Relaxed structures from a DFT study of Al(CH3CH(CH2)CH3)3 adsorbed on Al/Sc-terminated Al3Sc(111) precovered with 2.0 Me-amd per nm²

They can include metastable forms and reference structures, such as a clean host or a free molecule. Learned potentials proposed many of the starting structures, and made any amorphous part.

A slab (Al85C28H63N8Sc28), relaxed in rev-vdW-DF2 with the first 56 atoms held:
212
Lattice="15.3199 0 0 -7.66 13.2674 0 0 0 30" pbc="T T F"
Sc 0 0 6
Al 7.66 0 6
Al 2.736 0.948 6
Al 10.396 0.948 6
Sc 5.471 1.895 6
Al 13.131 1.895 6
Al 0.547 2.843 6
Al 8.207 2.843 6
Al 3.283 3.791 6
Sc 10.943 3.791 6
Al -1.641 4.738 6
Al 6.019 4.738 6
Sc 1.094 5.686 6
Al 8.754 5.686 6
Al -3.83 6.634 6
Al 3.83 6.634 6
Al -1.094 7.581 6
Sc 6.566 7.581 6
Al 1.641 8.529 6
Al 9.301 8.529 6
Sc -3.283 9.477 6
Al 4.377 9.477 6
Al -0.547 10.424 6
Al 7.113 10.424 6
Al -5.471 11.372 6
Sc 2.189 11.372 6
Al -2.736 12.32 6
Al 4.924 12.32 6
Al 6.019 0.316 8.364
Al 13.678 0.316 8.364
Al 1.094 1.264 8.364
Sc 8.754 1.264 8.364
Al 3.83 2.211 8.364
Al 11.49 2.211 8.364
Sc -1.094 3.159 8.364
Al 6.566 3.159 8.364
Al 1.641 4.107 8.364
Al 9.301 4.107 8.364
Sc 4.377 5.054 8.364
Al 12.037 5.054 8.364
Al -0.547 6.002 8.364
Al 7.113 6.002 8.364
Al 2.189 6.95 8.364
Sc 9.848 6.95 8.364
Al -2.736 7.897 8.364
Al 4.924 7.897 8.364
Sc 0 8.845 8.364
Al 7.66 8.845 8.364
Al -4.924 9.793 8.364
Al 2.736 9.793 8.364
Al -2.189 10.74 8.364
Sc 5.471 10.74 8.364
Al 0.547 11.688 8.364
Al 8.207 11.688 8.364
Sc -4.377 12.636 8.364
Al 3.283 12.636 8.364
Sc 12.032 0.595 10.698
Al -0.567 1.553 10.715
Sc 2.18 2.577 10.714
Al 4.951 3.454 10.71
Sc 7.647 4.395 10.715
Al 0.011 4.473 10.742
Al 5.487 6.331 10.708
Al 8.248 7.25 10.741
Sc 3.258 8.213 10.746
Al 6.024 9.168 10.729
Al 1.047 10.103 10.731
Sc 8.775 10.113 10.726
Al 3.869 11.029 10.718
Al -3.829 11.068 10.735
Al -6.02 12.973 10.749
Al 1.664 12.95 10.715
Al 4.351 0.614 10.796
Al 7.205 1.568 10.827
Al 9.879 2.517 10.779
Al 12.631 3.469 10.817
Al 10.385 5.362 10.823
Al 0.534 7.238 10.761
Al -4.372 8.226 10.75
Al -1.622 9.173 10.822
Sc -1.11 12.025 10.759
Al 6.552 11.958 10.814
Al 2.821 5.376 10.866
Sc -2.218 6.326 10.95
Al 2.7 0.996 13.026
Al 13.137 1.796 13.026
Al 0.381 2.833 12.957
Al 5.92 4.861 13.045
Al 1.49 8.597 13.017
Sc 2.263 11.343 13.013
Sc 5.525 1.895 13.134
Al 8.671 5.629 13.104
Sc 6.602 7.629 13.065
Al 9.314 8.496 13.11
Al 4.46 9.513 13.09
Al -5.391 11.484 13.106
Al 0.167 13.186 13.122
Al 10.408 0.954 13.19
Al 3.407 3.772 13.171
Sc 11.044 3.831 13.241
Al 3.951 6.71 13.186
Sc -3.29 9.495 13.245
Al -0.516 10.454 13.183
Sc 7.663 13.243 13.202
Al -1.514 4.758 13.324
Sc 1.229 5.669 13.269
Al 11.407 6.705 13.294
Al 7.157 10.427 13.253
Al -2.735 12.341 13.306
Al 4.95 12.292 13.274
Al 8.349 2.857 13.363
Al -1.029 7.593 13.563
N 5.456 0.341 14.717
N 7.05 2.242 14.694
C 6.894 0.744 14.8
N 2.457 4.313 14.949
N 12.832 4.218 15.035
N 2.905 6.581 14.97
H 1.857 2.304 15.112
N 11.155 5.843 15.107
H 3.064 8.67 15.088
H 6.012 8.309 15.247
H -6.715 12.807 15.272
H -0.789 3.043 15.369
N -3.019 9.145 15.438
H -0.158 0.932 15.512
H 9.888 7.462 15.507
N -1.321 7.574 15.506
H -4.673 10.428 15.472
H 7.428 7.236 15.64
H 3.635 0.059 15.728
H 7.049 4.111 15.659
C 11.764 4.778 15.655
C 2.684 5.445 15.652
H -0.053 5.927 15.662
C 2.129 3.141 15.77
C 2.991 7.812 15.771
C 6.889 3.049 15.912
C -1.74 3.262 15.87
H 2.226 11.905 15.851
Al 6.18 12.012 15.923
C 7.604 0.177 16.017
C 4.678 0.334 15.961
H 11.708 0.346 15.993
H 8.666 0.46 15.989
H 13.055 2.305 16.013
C 10.156 6.499 15.961
H 3.416 10.597 16.035
H -0.123 12.345 16.029
C -7.5 13.226 15.954
H 9.229 5.909 16.064
C 6.691 7.947 16.052
C -2.186 8.388 16.141
H 8.169 9.496 16.093
C -3.98 9.953 16.186
C -0.533 6.669 16.326
H 2.988 2.819 16.38
H 5.878 2.973 16.35
H 1.272 3.335 16.436
H 3.886 7.823 16.412
H 2.092 7.966 16.386
H 4.657 1.317 16.462
C 2.76 11.283 16.593
H 7.623 2.775 16.694
H -2.594 12.864 16.689
C 4.6 13.005 16.738
H 6.052 7.385 16.757
C 7.348 9.142 16.75
H -3.496 10.768 16.753
H -1.518 3.706 16.856
H 0.259 7.182 16.901
H -4.595 9.354 16.881
H 7.178 0.555 16.966
H 1.793 0.92 17.003
H 11.466 3.122 17.02
C 11.254 4.194 16.953
H 10.17 4.331 17.044
H -1.15 6.095 17.042
H 10.574 6.692 16.962
H 5.307 9.831 17.005
C 6.32 10.275 16.962
H 2.004 10.687 17.132
C 2.676 5.403 17.158
H -5.628 11.668 17.164
C 0.928 0.278 17.26
H 12.732 0.468 17.426
H 3.373 4.622 17.5
C 3.586 12.168 17.532
H 1.684 5.134 17.553
H 2.978 6.352 17.605
C -2.175 8.415 17.654
H 9.829 0.541 17.809
H 11.726 4.684 17.824
H -0.339 1.966 17.854
H 8.661 7.818 17.913
C -6.156 12.284 17.904
H -1.144 8.415 18.034
H 6.461 10.707 17.976
H -2.67 7.52 18.07
C 7.972 8.665 18.069
H -2.686 9.293 18.056
H 4.137 11.492 18.214
C 0.088 1.047 18.282
H 8.363 11.671 18.341
C 2.689 13.049 18.413
H 14.571 0.431 18.65
H 8.533 9.47 18.566
H -5.447 12.538 18.71
H 7.182 8.33 18.762
H 1.924 12.458 18.946
H 10.952 0.313 19.166
H 0.701 1.331 19.154

A slab (Al85C28H63N8Sc28), relaxed in rev-vdW-DF2 with the first 56 atoms held:
212
Lattice="15.3199 0 0 -7.66 13.2674 0 0 0 30" pbc="T T F"
Sc 0 0 6
Al 7.66 0 6
Al 2.736 0.948 6
Al 10.396 0.948 6
Sc 5.471 1.895 6
Al 13.131 1.895 6
Al 0.547 2.843 6
Al 8.207 2.843 6
Al 3.283 3.791 6
Sc 10.943 3.791 6
Al -1.641 4.738 6
Al 6.019 4.738 6
Sc 1.094 5.686 6
Al 8.754 5.686 6
Al -3.83 6.634 6
Al 3.83 6.634 6
Al -1.094 7.581 6
Sc 6.566 7.581 6
Al 1.641 8.529 6
Al 9.301 8.529 6
Sc -3.283 9.477 6
Al 4.377 9.477 6
Al -0.547 10.424 6
Al 7.113 10.424 6
Al -5.471 11.372 6
Sc 2.189 11.372 6
Al -2.736 12.32 6
Al 4.924 12.32 6
Al 6.019 0.316 8.364
Al 13.678 0.316 8.364
Al 1.094 1.264 8.364
Sc 8.754 1.264 8.364
Al 3.83 2.211 8.364
Al 11.49 2.211 8.364
Sc -1.094 3.159 8.364
Al 6.566 3.159 8.364
Al 1.641 4.107 8.364
Al 9.301 4.107 8.364
Sc 4.377 5.054 8.364
Al 12.037 5.054 8.364
Al -0.547 6.002 8.364
Al 7.113 6.002 8.364
Al 2.189 6.95 8.364
Sc 9.848 6.95 8.364
Al -2.736 7.897 8.364
Al 4.924 7.897 8.364
Sc 0 8.845 8.364
Al 7.66 8.845 8.364
Al -4.924 9.793 8.364
Al 2.736 9.793 8.364
Al -2.189 10.74 8.364
Sc 5.471 10.74 8.364
Al 0.547 11.688 8.364
Al 8.207 11.688 8.364
Sc -4.377 12.636 8.364
Al 3.283 12.636 8.364
Al 4.386 0.641 10.744
Sc 12.085 0.629 10.701
Al 12.586 3.508 10.738
Al -0.014 4.432 10.724
Al 2.768 5.371 10.731
Al 10.421 5.377 10.74
Al 5.461 6.292 10.735
Al 0.521 7.339 10.719
Al 8.221 7.282 10.724
Sc 3.274 8.189 10.702
Al 5.982 9.203 10.742
Sc 8.735 10.097 10.656
Al -3.845 11.053 10.748
Sc -1.097 12.034 10.726
Al 6.567 11.979 10.75
Al 7.143 1.578 10.758
Al -0.546 1.654 10.847
Al 9.856 2.484 10.771
Al 4.948 3.477 10.793
Sc 7.718 4.432 10.84
Sc -2.198 6.347 10.802
Al -4.389 8.213 10.814
Al -1.634 9.195 10.794
Al 1.082 10.104 10.848
Al 3.805 11.021 10.781
Al 1.667 12.934 10.788
Al -5.983 12.953 10.808
Sc 2.22 2.535 10.864
Al 10.452 0.889 13.024
Sc 1.089 5.785 12.964
Sc 6.533 7.59 12.994
Al -5.499 11.305 13.037
Al 4.909 12.14 13.024
Al 7.736 0.054 13.148
Sc 10.88 3.757 13.134
Al -1.631 4.69 13.139
Al 5.947 4.734 13.09
Al 9.253 8.553 13.084
Al -2.866 12.325 13.066
Al 13.103 1.945 13.244
Al 8.22 2.746 13.246
Al 0.545 3.057 13.186
Al 8.885 5.864 13.223
Al 3.813 6.634 13.15
Al -1.007 7.676 13.161
Al 4.366 9.425 13.221
Al 7.081 10.377 13.215
Al -0.565 10.451 13.21
Sc 7.632 13.243 13.154
Al 2.689 0.898 13.321
Sc 5.446 1.863 13.255
Al 1.664 8.536 13.302
Sc -3.289 9.482 13.278
Sc 2.185 11.347 13.39
Al 3.278 3.907 13.492
Al -3.761 6.582 13.479
N 1.342 0.805 14.739
N 14.212 1.168 14.654
C 0.243 1.82 14.822
N 9.413 3.498 14.966
N 8.396 5.568 15.117
N 4.914 1.957 15.416
H 10.965 2.142 15.411
N 3.525 3.808 15.447
N -3.617 6.719 15.439
H 7.715 7.526 15.377
N -3.664 9.028 15.414
H 2.746 12.343 15.45
H 12.617 0.134 15.547
H 5.993 0.157 15.457
H -3.548 11.114 15.53
H 1.15 11.554 15.507
C 8.61 4.377 15.646
H 12.145 4.682 15.584
H 2.29 5.495 15.6
C 9.992 2.45 15.83
H 6.501 6.275 15.829
C 7.578 6.531 15.845
H 0.278 7.564 15.834
Al 3.002 9.619 15.818
H -5.085 12.723 15.771
C 13.547 0.641 15.852
H 9.366 1.542 15.874
C 2.18 11.51 15.936
C 1.679 0.063 15.963
H -0.453 3.488 16.021
H 5.512 8.847 15.984
C 0.297 2.682 16.078
C 4.243 2.881 16.101
C -3.791 7.885 16.084
H 5.359 10.582 16.102
C 5.529 0.862 16.166
H 1.289 3.138 16.167
C 3.007 4.933 16.218
C 11.802 5.502 16.238
C -3.851 10.266 16.167
H -0.198 9.959 16.27
H -6.777 12.637 16.292
H 6.495 13.162 16.391
H 3.809 5.645 16.492
C 4.924 9.638 16.49
H -4.906 10.433 16.453
H 13.274 1.44 16.568
H 10.836 5.196 16.678
H 4.794 0.288 16.761
H 1.91 0.745 16.802
H 6.332 1.207 16.839
H 10.179 2.823 16.85
C 0.48 7.964 16.85
C 7.931 3.984 16.933
H 6.889 4.337 16.919
H 7.897 6.635 16.896
H 2.554 7.376 16.89
H -1.468 8.931 16.947
H 0.102 2.103 16.999
H -2.777 5.599 17.049
C 1.967 8.308 16.951
C -0.405 9.195 17.035
H 7.926 2.897 17.071
H 2.485 4.631 17.14
H -3.223 10.307 17.075
H 8.43 0.333 17.23
C 2.064 11.865 17.448
H 10.971 0.381 17.472
C -4.163 7.894 17.549
H -0.114 12.078 17.468
C 4.269 2.927 17.613
H 0.653 5.956 17.712
H 4.226 12.138 17.667
H 8.418 4.439 17.812
H -0.995 6.625 17.768
H -4.908 8.676 17.75
H 7.364 9.669 17.794
C 0.782 12.641 17.768
C 0.074 6.881 17.858
H 10.742 6.933 17.87
C 3.289 12.647 17.931
H 4.935 2.178 18.046
H 3.258 2.764 18.022
H 4.593 3.919 17.963
H 5.981 7.504 18.003
H 2.159 8.685 17.981
C 5.201 9.532 18.007
H -0.238 9.646 18.03
H 2.017 10.928 18.035
H 6.577 11.235 18.087
H -3.286 8.11 18.182
H 4.223 7.586 18.267
C 6.555 10.167 18.358
C 5.178 8.079 18.494
H 4.424 10.079 18.574
H 0.707 12.855 18.848
H 0.253 7.229 18.891
H 3.267 12.778 19.025
H 6.784 10.083 19.434
H 5.342 8.019 19.582

A slab (Al85C28H63N8Sc28), relaxed in rev-vdW-DF2 with the first 56 atoms held:
212
Lattice="15.3199 0 0 -7.66 13.2674 0 0 0 30" pbc="T T F"
Sc 0 0 6
Al 7.66 0 6
Al 2.736 0.948 6
Al 10.396 0.948 6
Sc 5.471 1.895 6
Al 13.131 1.895 6
Al 0.547 2.843 6
Al 8.207 2.843 6
Al 3.283 3.791 6
Sc 10.943 3.791 6
Al -1.641 4.738 6
Al 6.019 4.738 6
Sc 1.094 5.686 6
Al 8.754 5.686 6
Al -3.83 6.634 6
Al 3.83 6.634 6
Al -1.094 7.581 6
Sc 6.566 7.581 6
Al 1.641 8.529 6
Al 9.301 8.529 6
Sc -3.283 9.477 6
Al 4.377 9.477 6
Al -0.547 10.424 6
Al 7.113 10.424 6
Al -5.471 11.372 6
Sc 2.189 11.372 6
Al -2.736 12.32 6
Al 4.924 12.32 6
Al 6.019 0.316 8.364
Al 13.678 0.316 8.364
Al 1.094 1.264 8.364
Sc 8.754 1.264 8.364
Al 3.83 2.211 8.364
Al 11.49 2.211 8.364
Sc -1.094 3.159 8.364
Al 6.566 3.159 8.364
Al 1.641 4.107 8.364
Al 9.301 4.107 8.364
Sc 4.377 5.054 8.364
Al 12.037 5.054 8.364
Al -0.547 6.002 8.364
Al 7.113 6.002 8.364
Al 2.189 6.95 8.364
Sc 9.848 6.95 8.364
Al -2.736 7.897 8.364
Al 4.924 7.897 8.364
Sc 0 8.845 8.364
Al 7.66 8.845 8.364
Al -4.924 9.793 8.364
Al 2.736 9.793 8.364
Al -2.189 10.74 8.364
Sc 5.471 10.74 8.364
Al 0.547 11.688 8.364
Al 8.207 11.688 8.364
Sc -4.377 12.636 8.364
Al 3.283 12.636 8.364
Al 4.362 0.635 10.739
Al -0.561 1.629 10.729
Sc 2.179 2.508 10.658
Al 4.911 3.489 10.737
Al 12.537 3.47 10.744
Al 0.001 4.407 10.744
Al 5.484 6.322 10.749
Al -1.645 9.166 10.691
Al 1.106 10.133 10.662
Al 3.856 11.055 10.721
Al 6.584 11.969 10.705
Al -5.999 12.948 10.722
Al 1.651 13.011 10.728
Al 7.134 1.577 10.783
Al 9.847 2.502 10.84
Sc 7.651 4.42 10.75
Al 2.766 5.359 10.793
Al 10.388 5.402 10.812
Sc -2.17 6.308 10.754
Al 8.232 7.248 10.801
Al 0.522 7.332 10.832
Al -4.342 8.197 10.781
Sc 3.293 8.203 10.756
Al 6.026 9.164 10.778
Al -3.84 11.093 10.808
Sc -1.111 12.005 10.751
Sc 12.094 0.609 10.916
Sc 8.788 10.069 10.874
Al -0.425 10.347 12.934
Sc 15.264 0.037 12.954
Al -1.718 4.542 13.047
Sc 2.164 11.469 13.001
Sc 5.444 1.914 13.084
Al 0.56 2.817 13.107
Al 3.26 3.697 13.055
Sc 1.055 5.671 13.134
Al 8.745 5.731 13.145
Al 1.687 8.704 13.119
Sc -3.221 9.573 13.117
Al 4.326 9.622 13.107
Al 7.002 10.519 13.072
Al 7.614 0.06 13.198
Al 2.71 0.929 13.162
Al 5.89 4.768 13.153
Al 3.782 6.585 13.218
Al -3.787 6.706 13.202
Al -2.731 12.413 13.238
Al 10.289 0.985 13.266
Al 8.139 2.865 13.255
Sc 10.867 3.801 13.268
Al -1.111 7.648 13.282
Sc 6.532 7.619 13.266
Al -5.556 11.427 13.286
Al 9.38 8.444 13.528
Al 13.085 1.891 13.557
Al 4.873 12.32 13.557
N 2.477 6.456 14.673
N 0.044 6.9 14.681
C 1.421 7.509 14.791
N -2.99 11.078 14.988
H -1.114 10.15 15.245
N -5.245 11.561 15.235
H 1.453 12.237 15.318
H 10.525 4.655 15.448
H 4.864 7.539 15.442
N 6.931 7.908 15.411
N 13.58 1.488 15.462
N 9.181 8.44 15.493
N 5.322 12.502 15.497
H 4.844 2.996 15.584
H 11.379 3.073 15.611
H -1.322 3.531 15.608
H -4.094 8.852 15.613
H 8.032 11.751 15.55
H 3.625 4.995 15.654
H -1.588 6.002 15.66
H 4.649 10.535 15.692
C -4.025 11.572 15.739
H 5.913 1.561 15.774
C -1.763 10.855 15.784
H 6.832 4.523 15.881
C 2.752 5.634 15.859
C -0.62 6.464 15.919
H -1.185 11.782 15.945
Al 8.831 2.766 16.006
C 1.585 8.38 16.032
H 2.593 8.824 16.048
H 0.856 9.203 16.022
C 13.505 0.309 16.102
C 10.616 3.736 16.084
H 1.918 4.957 16.122
C 8.03 8.156 16.122
C -6.351 12.011 16.069
H -0.016 2.507 16.226
C -1.116 2.61 16.171
C 5.703 7.633 16.154
H -6.34 13.106 16.225
C 5.292 2.3 16.32
C -4.929 8.621 16.29
H 2.616 11.239 16.268
C 5.259 11.254 16.258
C 1.796 11.966 16.34
H 6.254 10.787 16.387
H -0.036 5.719 16.485
H -0.835 7.313 16.597
H 10.785 0.346 16.663
C 7.259 3.869 16.668
H 2.986 6.251 16.745
H 5.759 6.685 16.716
H 7.775 0.533 16.812
H 4.459 1.755 16.792
H 10.681 7.71 16.836
H -1.993 10.394 16.759
H 0.946 11.468 16.836
H 5.431 8.444 16.854
C 8.742 1.028 17.03
H 1.445 7.818 16.974
H -5.016 9.45 17.012
H -6.35 11.511 17.054
C -3.771 12.152 17.108
C 2.19 13.225 17.113
H -1.519 2.744 17.184
H 12.191 4.682 17.23
H 4.797 11.391 17.248
H -2.763 12.576 17.178
C 6.127 3.076 17.344
H 9.946 5.997 17.345
H -4.493 12.946 17.332
C 11.203 4.217 17.428
H 7.699 4.563 17.412
C 14.008 0.189 17.524
H 4.747 4.752 17.581
C 7.951 8.118 17.631
H -0.509 0.903 17.734
H 6.722 12.45 17.735
H 11.91 2.205 17.918
H -3.865 11.384 17.895
H 8.595 1.461 18.044
H 6.573 2.334 18.033
H 7.533 7.157 17.964
H 7.268 8.904 17.994
C 10.321 5.28 18.089
H 8.92 8.255 18.117
H 13.189 0.388 18.236
C 5.219 3.972 18.197
C 11.412 3.056 18.403
H 9.443 4.819 18.567
H 3.249 12.032 18.634
C 2.487 12.828 18.567
H 4.414 3.394 18.684
H 10.441 2.694 18.775
H 10.872 5.834 18.867
H 5.799 4.476 18.987
H 1.569 12.447 19.045
H 10.498 0.418 19.159
H 12.012 3.364 19.275

A slab (Al85C28H63N8Sc28), relaxed in rev-vdW-DF2 with the first 56 atoms held:
212
Lattice="15.3199 0 0 -7.66 13.2674 0 0 0 30" pbc="T T F"
Sc 0 0 6
Al 7.66 0 6
Al 2.736 0.948 6
Al 10.396 0.948 6
Sc 5.471 1.895 6
Al 13.131 1.895 6
Al 0.547 2.843 6
Al 8.207 2.843 6
Al 3.283 3.791 6
Sc 10.943 3.791 6
Al -1.641 4.738 6
Al 6.019 4.738 6
Sc 1.094 5.686 6
Al 8.754 5.686 6
Al -3.83 6.634 6
Al 3.83 6.634 6
Al -1.094 7.581 6
Sc 6.566 7.581 6
Al 1.641 8.529 6
Al 9.301 8.529 6
Sc -3.283 9.477 6
Al 4.377 9.477 6
Al -0.547 10.424 6
Al 7.113 10.424 6
Al -5.471 11.372 6
Sc 2.189 11.372 6
Al -2.736 12.32 6
Al 4.924 12.32 6
Al 6.019 0.316 8.364
Al 13.678 0.316 8.364
Al 1.094 1.264 8.364
Sc 8.754 1.264 8.364
Al 3.83 2.211 8.364
Al 11.49 2.211 8.364
Sc -1.094 3.159 8.364
Al 6.566 3.159 8.364
Al 1.641 4.107 8.364
Al 9.301 4.107 8.364
Sc 4.377 5.054 8.364
Al 12.037 5.054 8.364
Al -0.547 6.002 8.364
Al 7.113 6.002 8.364
Al 2.189 6.95 8.364
Sc 9.848 6.95 8.364
Al -2.736 7.897 8.364
Al 4.924 7.897 8.364
Sc 0 8.845 8.364
Al 7.66 8.845 8.364
Al -4.924 9.793 8.364
Al 2.736 9.793 8.364
Al -2.189 10.74 8.364
Sc 5.471 10.74 8.364
Al 0.547 11.688 8.364
Al 8.207 11.688 8.364
Sc -4.377 12.636 8.364
Al 3.283 12.636 8.364
Sc 12.039 0.649 10.697
Al -0.57 1.613 10.702
Al 7.143 1.585 10.72
Al 4.919 3.487 10.736
Sc 7.655 4.421 10.74
Sc -2.223 6.322 10.713
Al 5.467 6.327 10.743
Al 0.554 7.217 10.682
Sc 3.298 8.253 10.687
Al -1.669 9.152 10.698
Sc -1.063 12 10.717
Al 6.545 11.998 10.716
Al -5.991 12.966 10.705
Al 4.369 0.622 10.768
Al 9.821 2.487 10.83
Al 12.583 3.483 10.795
Al -0.032 4.422 10.768
Al 2.749 5.362 10.758
Al 10.369 5.356 10.762
Al 8.193 7.252 10.766
Al -4.444 8.157 10.839
Al 6.036 9.156 10.769
Al 1.051 10.066 10.825
Al -3.841 11.106 10.813
Al 3.855 11.073 10.82
Al 1.659 12.962 10.757
Sc 2.163 2.53 10.913
Sc 8.742 10.141 10.902
Sc 0.04 0 12.935
Al 3.852 6.635 12.941
Al -0.952 7.573 12.942
Al 1.612 8.347 13.008
Al 7.709 0.184 13.065
Sc 5.507 1.933 13.055
Al 13.155 1.869 13.133
Al 5.965 4.712 13.132
Sc -3.275 9.494 13.115
Al -2.596 12.391 13.146
Al 4.988 12.384 13.103
Sc 10.95 3.784 13.209
Al -1.613 4.773 13.154
Sc 1.171 5.559 13.195
Al 8.792 5.708 13.172
Al 9.214 8.424 13.169
Al 4.329 9.5 13.222
Al -0.579 10.369 13.19
Sc 2.18 11.399 13.188
Al 2.815 0.825 13.278
Al 10.42 0.971 13.329
Al 8.233 2.875 13.257
Al 3.37 3.776 13.324
Al 11.504 6.584 13.294
Sc 6.514 7.577 13.282
Al 0.386 2.798 13.364
Al 6.994 10.472 13.388
Al -5.443 11.392 13.378
N -3.631 7.974 14.642
N 0.703 10.585 14.621
C 1.699 9.462 14.731
N 3.099 10.005 14.682
C -4.88 8.795 14.842
N -4.59 10.267 14.759
H 11.814 4.322 15.126
N 2.282 4.548 15.089
N 0.739 2.828 15.316
H 3.415 6.308 15.305
N 7.063 10.437 15.345
N 6.498 8.216 15.392
H 7.087 12.518 15.378
H 5.949 6.2 15.473
H -1.891 7.167 15.502
H -0.842 1.512 15.637
H -0.429 12.067 15.597
H 7.331 4.322 15.67
C -2.651 7.928 15.738
Al 9.537 2.821 15.85
C 1.705 3.554 15.841
H 0.427 8.108 15.844
H -4.027 12.018 15.791
C 3.179 5.406 15.885
C 1.421 8.574 15.938
H -2.114 8.884 15.871
H 4.585 10.93 15.856
C 0.241 11.231 15.859
H 5.382 2.798 15.979
C 11.338 3.771 15.983
H 9.368 7.347 16.047
H 2.168 7.774 16.004
C 3.726 10.255 15.984
C -4.131 10.938 15.989
C 7.368 11.677 16.038
H 6.586 1.488 16.078
H 12.025 2.921 16.13
H 4.139 4.913 16.108
C 9.742 8.381 16.127
C 6.761 9.342 16.052
H 12.348 0.946 16.222
C 0.047 1.871 16.175
C 6.166 7.03 16.17
H 8.903 9.05 16.322
H -3.153 10.578 16.347
H 8.443 11.769 16.28
H 0.682 0.998 16.413
H -1.725 5.187 16.424
H 4.086 9.315 16.444
H 1.066 11.652 16.45
H 2.826 12.708 16.351
C 7.918 3.884 16.498
H -0.331 10.537 16.503
C 6.017 2.218 16.678
H -3.106 7.651 16.703
H 3.031 10.722 16.69
H 2.706 5.724 16.829
H 7.002 6.687 16.802
H 5.268 7.168 16.8
H -4.856 10.816 16.815
H 11.105 5.726 16.87
H 1.445 9.128 16.894
H 8.572 0.76 17.023
H 8.371 4.756 17.014
H 10.414 8.435 17.002
H 6.784 11.818 16.96
C 9.574 1.229 17.082
H -0.289 2.334 17.115
C 10.604 0.106 17.227
C 12.06 0.57 17.216
C 2.175 3.279 17.247
C 11.563 4.761 17.155
H 5.348 1.654 17.35
H 3.232 3.531 17.379
C -2.248 4.969 17.369
H 2.043 2.22 17.5
C 6.951 3.156 17.453
H 5.075 13.002 17.465
C 6.731 9.414 17.562
H 5.513 4.788 17.7
H -1.809 4.044 17.781
H 7.61 9.948 17.948
H 5.839 9.965 17.904
H 12.233 1.369 17.956
H 9.555 1.782 18.047
H 1.595 3.869 17.977
H 6.71 8.421 18.021
H -2.039 5.786 18.081
H 7.533 2.531 18.153
C 6.137 4.126 18.321
H 9.849 4.211 18.425
C 10.941 4.321 18.485
H 1.649 12.186 18.547
C 2.68 12.572 18.512
H 3.373 11.721 18.629
H 11.358 3.355 18.811
H 6.801 4.768 18.922
H 5.471 3.586 19.016
H 11.161 5.059 19.274
H 2.811 13.228 19.389
